formula; case; method; remark; result
AlH(CH3)2I* dissociating to AlH(CH3)I* + CH3* on Al/Cu-terminated η2 CuAl(001) in the b < c < a axis convention; -; harmonic transition-state theory on RPBE//rev-vdW-DF2; the saddle is mainly another motion than the bond's breaking; "log10 of the forward rate coefficient in s⁻¹ at 200 °C 2.6; log10 of the forward rate coefficient in s⁻¹ at 300 °C 4.2; log10 of the forward rate coefficient in s⁻¹ at 400 °C 5.3; log10 of the reverse rate constant in s⁻¹ at 300 °C, per site at unit coverages 1.3"
reaction Al(N(CH3)2)3* → Al(N(CH3)2)2* + N(CH3)2* on Al-terminated θ-CuAl2(001) precovered with 6.6 I per nm²; supercell area of 1.83 nm²; harmonic transition-state theory on r2SCAN+rVV10//rev-vdW-DF2; "the same calculation in rev-vdW-DF2 missed its lab check on clean surfaces' barriers; the surface itself rearranges; only an estimate, as no saddle converged; may be too fast, as any rise to the separated fragments isn't counted; further bonds break past the saddle"; "log10 of the forward rate coefficient in s⁻¹ at 200 °C -34.1; log10 of the forward rate coefficient in s⁻¹ at 300 °C -25.8; log10 of the forward rate coefficient in s⁻¹ at 400 °C -19.9; decadic logarithm of the reactive sticking coefficient at 300 °C in the absence of blocking by the layer -36.2"
reaction Ru(acac)3* + O* → Ru(CH3C(O)CHC(CH2)O)(acac)2* + OH* on Ru(10-15) precovered with 5.9 O per nm²; 1.69 nm² cell, acac: acetylacetonate; harmonic transition-state theory on rev-vdW-DF2; "this method missed its lab check on clean surfaces' barriers; the layer rearranges into a higher form than its reference, and a lower one may exist; the search may have missed a lower arrangement of the layer; may be too fast, as any rise to the separated fragments isn't counted"; "log10 k_fwd (s⁻¹ per site, unit coverages) at 200 °C 2.7; log10 k_fwd (s⁻¹ per site, unit coverages) at 300 °C 4.4; log10 k_fwd (s⁻¹ per site, unit coverages) at 400 °C 5.7"
H2* + Cl* → HCl* + H* on the aluminum-terminated (10-11) surface of Ni2Al3; -; harmonic transition-state theory on RPBE//rev-vdW-DF2; -; "log10 k_fwd (s⁻¹ per site, unit coverages) at 200 °C -5.1; log10 k_fwd (s⁻¹ per site, unit coverages) at 300 °C -2.6; log10 k_fwd (s⁻¹ per site, unit coverages) at 400 °C -0.9; log10 of the reverse rate constant in s⁻¹ at 300 °C, per site at unit coverages 11.4"
*CH3CH2OH → *CH2CH2OH + *H on C6H6*-precovered Mo(110), 1.7 C6H6* nm⁻²; supercell area of 1.75 nm²; harmonic transition-state theory on r2SCAN+rVV10//rev-vdW-DF2; the same calculation in rev-vdW-DF2 missed its lab check on clean surfaces' barriers; "log10 of the forward rate coefficient in s⁻¹ at 200 °C 6.2; log10 of the forward rate coefficient in s⁻¹ at 300 °C 7.2; log10 of the forward rate coefficient in s⁻¹ at 400 °C 8.0; log10 of the reverse rate constant in s⁻¹ at 300 °C, per site at unit coverages 1.6"
the reaction CH3CCHC(CH2)O* → CH2CCHC(CH2)O* + H* on Ni/Si-terminated NiSi(010) (axes b < a < c); -; harmonic transition-state theory on RPBE//rev-vdW-DF2; -; "log10 of the forward rate coefficient in s⁻¹ at 200 °C 2.4; log10 of the forward rate coefficient in s⁻¹ at 300 °C 4.2; log10 of the forward rate coefficient in s⁻¹ at 400 °C 5.4; log10 of the reverse rate constant in s⁻¹ at 300 °C, per site at unit coverages 6.0"
reaction Rh(acac)(cod)* + O* → Rh(CH3C(O)CHC(CH2)O)(cod)* + OH* on Rh(211); acac: acetylacetonate, cod: 1,5-cyclooctadiene; harmonic transition-state theory on rev-vdW-DF2; "this method missed its lab check on barriers; the barrier may be too low, as DFT didn't follow the whole path; the barrier may be far too high, as the path may not begin at the reactant's lowest pose"; "log10 k_fwd (s⁻¹ per site, unit coverages) at 200 °C 2.0; log10 k_fwd (s⁻¹ per site, unit coverages) at 300 °C 3.8; log10 k_fwd (s⁻¹ per site, unit coverages) at 400 °C 5.1; log10 of the reverse rate constant in s⁻¹ at 300 °C, per site at unit coverages -1.3"
Si2H6* → 2 SiH3* step on MoSi2(112) (tetragonal, Si-terminated) at an Mo precoverage of 19.4 atoms per nm²; supercell area of 1.24 nm²; harmonic transition-state theory on rev-vdW-DF2; "this method missed its lab check on clean surfaces' barriers; the surface itself rearranges; the layer rearranges into a lower form than its reference; an adsorbed state may be short-lived; it may split as it lands; the path may rise further; only an estimate, as no saddle converged; further bonds break past the saddle"; "log10 of the forward rate coefficient in s⁻¹ at 200 °C 9.5; log10 of the forward rate coefficient in s⁻¹ at 300 °C 9.8; log10 of the forward rate coefficient in s⁻¹ at 400 °C 10.0"
reaction SiH2I2* → SiHI2* + H* on Si-terminated MnP-type RhSi(011) (axes b < a < c) precovered with 4.4 PF3 per nm²; supercell area of 1.58 nm²; harmonic transition-state theory on optB88-vdW//rev-vdW-DF2; the same calculation in rev-vdW-DF2 missed its lab check on clean surfaces' barriers; "log10 of the forward rate coefficient in s⁻¹ at 200 °C 2.6; log10 of the forward rate coefficient in s⁻¹ at 300 °C 4.2; log10 of the forward rate coefficient in s⁻¹ at 400 °C 5.4; log10 of the reverse rate constant in s⁻¹ at 300 °C, per site at unit coverages 4.4; decadic logarithm of the reactive sticking coefficient at 300 °C in the absence of blocking by the layer -8.5"
*HCOOH → *HCOO + *H on PF3*-precovered Ir(111), 2.9 PF3* nm⁻²; supercell area of 1.03 nm²; harmonic transition-state theory on optB88-vdW//rev-vdW-DF2; the same calculation in rev-vdW-DF2 missed its lab check on clean surfaces' barriers; "log10 of the forward rate coefficient in s⁻¹ at 200 °C 10.0; log10 of the forward rate coefficient in s⁻¹ at 300 °C 10.5; log10 of the forward rate coefficient in s⁻¹ at 400 °C 10.9; log10 of the reverse rate constant in s⁻¹ at 300 °C, per site at unit coverages 5.5"
elementary step SiH2I2* → SiHI2* + H* on the Co/Si-terminated CoSi(100) surface precovered by 0.6 iPr-dad nm⁻²; 1.56 nm² cell, iPr-dad: 1,4-diisopropyl-1,4-diazabutadiene; harmonic transition-state theory on rev-vdW-DF2; "this method missed its lab check on clean surfaces' barriers; an adsorbed state may be short-lived; it may split as it lands"; "log10 of the forward rate coefficient in s⁻¹ at 200 °C 11.1; log10 of the forward rate coefficient in s⁻¹ at 300 °C 11.5; log10 of the forward rate coefficient in s⁻¹ at 400 °C 11.8"
reaction Hf(N(CH3)2)Cp(NH)* → Hf(N(CH3)2)CpN* + H* on Hf/N-terminated HfN(100); -; harmonic transition-state theory on rev-vdW-DF2; "this method missed its lab check on barriers; the barrier may be too low, as DFT didn't follow the whole path"; "log10 of the forward rate coefficient in s⁻¹ at 200 °C -2.7; log10 of the forward rate coefficient in s⁻¹ at 300 °C 0.0; log10 of the forward rate coefficient in s⁻¹ at 400 °C 2.0; log10 of the reverse rate constant in s⁻¹ at 300 °C, per site at unit coverages 2.3"
reaction Si2Cl6* → SiCl2SiCl3* + Cl* on Si-terminated CoSi2(111) precovered with 5.4 CH2CHCH2 per nm²; supercell area of 1.12 nm²; harmonic transition-state theory on optB88-vdW//rev-vdW-DF2; "the same calculation in rev-vdW-DF2 missed its lab check on clean surfaces' barriers; the surface itself rearranges; the barrier may be too high, as the path starts above the reactants' lowest state; the layer rearranges into a higher form than its reference, and a lower one may exist; the barrier may be too low, as DFT didn't follow the whole path; may be too fast, as any rise to the separated fragments isn't counted"; "log10 of the forward rate coefficient in s⁻¹ at 200 °C -0.1; log10 of the forward rate coefficient in s⁻¹ at 300 °C 2.2; log10 of the forward rate coefficient in s⁻¹ at 400 °C 3.8"
NH3_ad + F_ad → NH2_ad + HF_ad on HfSi(210) (Si-terminated, b < c < a); -; harmonic transition-state theory on r2SCAN+rVV10//rev-vdW-DF2; the same calculation in rev-vdW-DF2 missed its lab check on barriers; "log10 k_fwd (s⁻¹ per site, unit coverages) at 200 °C -8.0; log10 k_fwd (s⁻¹ per site, unit coverages) at 300 °C -4.6; log10 k_fwd (s⁻¹ per site, unit coverages) at 400 °C -2.2; log10 of the reverse rate constant in s⁻¹ at 300 °C, per site at unit coverages 10.2"
H transfer from H2O2* to dmap*, giving Hdmap* and OOH*, on Ni(111); Hdmap: 1-dimethylamino-2-propanol, dmap: 1-dimethylamino-2-propoxide; harmonic transition-state theory on optB88-vdW//rev-vdW-DF2; "the same calculation in rev-vdW-DF2 missed its lab check on barriers; close to its periodic image, so may depend on the cell's size; no saddle was found on the path; a reactant or product has no intact minimum; further bonds break past the saddle"; "log10 k_fwd (s⁻¹ per site, unit coverages) at 200 °C 10.5; log10 k_fwd (s⁻¹ per site, unit coverages) at 300 °C 10.9; log10 k_fwd (s⁻¹ per site, unit coverages) at 400 °C 11.2"
the reaction Ta((CH3)3CN)(N(CH3)2)2(NH2)* → Ta((CH3)3CN)(N(CH3)2)2(NH)* + H* on N-terminated ε-TaN(10-11); -; harmonic transition-state theory on optB88-vdW//rev-vdW-DF2; the same calculation in rev-vdW-DF2 missed its lab check on barriers; "log10 of the forward rate coefficient in s⁻¹ at 200 °C 3.0; log10 of the forward rate coefficient in s⁻¹ at 300 °C 4.8; log10 of the forward rate coefficient in s⁻¹ at 400 °C 6.0; log10 of the reverse rate constant in s⁻¹ at 300 °C, per site at unit coverages -3.3"
reaction SiH3Cl* → SiH2Cl* + H* on Ru/Si-terminated CsCl-type RuSi(110) with 3.1 PF3 per nm² preadsorbed; supercell area of 0.97 nm²; harmonic transition-state theory on optB88-vdW//rev-vdW-DF2; "the same calculation in rev-vdW-DF2 missed its lab check on clean surfaces' barriers; it may split as it lands"; "log10 of the forward rate coefficient in s⁻¹ at 200 °C 11.0; log10 of the forward rate coefficient in s⁻¹ at 300 °C 11.4; log10 of the forward rate coefficient in s⁻¹ at 400 °C 11.7"
dissociation of adsorbed C2H5 into CH3CH* and H* on Al-terminated NiAl(100); -; harmonic transition-state theory on RPBE//rev-vdW-DF2; -; "log10 of the forward rate coefficient in s⁻¹ at 200 °C -0.7; log10 of the forward rate coefficient in s⁻¹ at 300 °C 1.6; log10 of the forward rate coefficient in s⁻¹ at 400 °C 3.2; log10 of the reverse rate constant in s⁻¹ at 300 °C, per site at unit coverages 0.8"
the reaction Ru(chd)(CO)3* → Ru(CO)3* + chd* on Al-terminated RuAl(100) precovered with 6.2 CH3 per nm²; 1.61 nm² cell, chd: 1,3-cyclohexadiene; harmonic transition-state theory on rev-vdW-DF2; "this method missed its lab check on clean surfaces' barriers; DFT didn't follow the whole path; may be too fast, as any rise to the separated fragments isn't counted"; "log10 of the forward rate coefficient in s⁻¹ at 200 °C 2.1; log10 of the forward rate coefficient in s⁻¹ at 300 °C 4.0; log10 of the forward rate coefficient in s⁻¹ at 400 °C 5.3; decadic logarithm of the reactive sticking coefficient at 300 °C in the absence of blocking by the layer -9.1"
reaction Ti(N(CH3)2)Cl* → TiCl* + N(CH3)2* on Si/Ti-terminated C54-TiSi2(131) (axes a < b < c); -; harmonic transition-state theory on r2SCAN+rVV10//rev-vdW-DF2; "the same calculation in rev-vdW-DF2 missed its lab check on barriers; the saddle has no imaginary mode on a rigid slab"; "log10 of the forward rate coefficient in s⁻¹ at 200 °C -2.5; log10 of the forward rate coefficient in s⁻¹ at 300 °C 0.2; log10 of the forward rate coefficient in s⁻¹ at 400 °C 2.1; log10 of the reverse rate constant in s⁻¹ at 300 °C, per site at unit coverages 9.7"
reaction MoI4* → MoI3* + I* on Si-terminated Mo3Si(110) precovered with 3.7 N(CH3)2 per nm²; supercell area of 1.35 nm²; harmonic transition-state theory on optB88-vdW//rev-vdW-DF2; "the same calculation in rev-vdW-DF2 missed its lab check on clean surfaces' barriers; the layer rearranges into a higher form than its reference, and a lower one may exist; the barrier may be too high, as the path starts above the reactants' lowest state; the search may have missed a lower arrangement of the layer; may be too fast, as any rise to the separated fragments isn't counted"; "log10 of the forward rate coefficient in s⁻¹ at 200 °C 1.7; log10 of the forward rate coefficient in s⁻¹ at 300 °C 3.6; log10 of the forward rate coefficient in s⁻¹ at 400 °C 4.9"
CH3N(CH)CH3* → N(CH3)2* + CH* on D0₂₃ ZrAl3(110) (Al-terminated); -; harmonic transition-state theory on r2SCAN+rVV10//rev-vdW-DF2; the same calculation in rev-vdW-DF2 missed its lab check on barriers; "log10 of the forward rate coefficient in s⁻¹ at 200 °C 5.6; log10 of the forward rate coefficient in s⁻¹ at 300 °C 7.0; log10 of the forward rate coefficient in s⁻¹ at 400 °C 8.0; log10 of the reverse rate constant in s⁻¹ at 300 °C, per site at unit coverages -7.6"
the reaction AlCl3* → AlCl2* + Cl* on Al-terminated γ-TiAl(110) precovered with 8.8 CH3 per nm²; 1.37 nm² cell; harmonic transition-state theory on r2SCAN+rVV10//rev-vdW-DF2; "the same calculation in rev-vdW-DF2 missed its lab check on clean surfaces' barriers; the surface itself rearranges; the layer rearranges into a lower form than its reference; the layer has a lower arrangement that the search missed; counts from the reactant's rearranged layer; the search may have missed a lower arrangement of the layer; may include a further rebuilding of the surface; the layer is metastable; no saddle, and the path may rise further; the slab's lower magnetic state isn't used; may be too fast, as any rise to the separated fragments isn't counted"; "log10 of the forward rate coefficient in s⁻¹ at 200 °C 11.1; log10 of the forward rate coefficient in s⁻¹ at 300 °C 11.3; log10 of the forward rate coefficient in s⁻¹ at 400 °C 11.5"
reaction Al(CH3)2Cl* → Al(CH3)Cl* + CH3* on Al/Co-terminated CoAl(110) precovered with 3.3 CH2CHCH2 per nm²; supercell area of 0.91 nm²; harmonic transition-state theory on optB88-vdW//rev-vdW-DF2; "the same calculation in rev-vdW-DF2 missed its lab check on clean surfaces' barriers; the barrier may be too high, as the path starts above the reactants' lowest state; the saddle has no imaginary mode on a rigid slab; may be too fast, as any rise to the separated fragments isn't counted"; "log10 of the forward rate coefficient in s⁻¹ at 200 °C 4.5; log10 of the forward rate coefficient in s⁻¹ at 300 °C 5.8; log10 of the forward rate coefficient in s⁻¹ at 400 °C 6.7; decadic logarithm of the reactive sticking coefficient at 300 °C in the absence of blocking by the layer -0.8"
the reaction WH2Cp2* → WHCp2* + H* on W(110); -; harmonic transition-state theory on optB88-vdW//rev-vdW-DF2; "the same calculation in rev-vdW-DF2 missed its lab check on barriers; an adsorbate's ring lies on the surface, and has nearly left its metal; it probably has a faster way to split"; "log10 of the forward rate coefficient in s⁻¹ at 200 °C 11.0; log10 of the forward rate coefficient in s⁻¹ at 300 °C 11.5; log10 of the forward rate coefficient in s⁻¹ at 400 °C 11.8; log10 of the reverse rate constant in s⁻¹ at 300 °C, per site at unit coverages 9.8"
conversion of adsorbed MoF5 and adsorbed SiH3 into adsorbed MoF4 and adsorbed SiH3F on Si-terminated Mo5Si3(110); -; harmonic transition-state theory on rev-vdW-DF2; this method missed its lab check on barriers; "log10 k_fwd (s⁻¹ per site, unit coverages) at 200 °C -4.5; log10 k_fwd (s⁻¹ per site, unit coverages) at 300 °C -1.3; log10 k_fwd (s⁻¹ per site, unit coverages) at 400 °C 0.9; log10 of the reverse rate constant in s⁻¹ at 300 °C, per site at unit coverages -2.4"